DFT results

DFT-HSE06 gives substitutional potassium on the cesium site (K_{Cs}) in Cs2SbOF5 (space group I4mm) (1 out of 8) a ΔE_sub of 0.20 eV.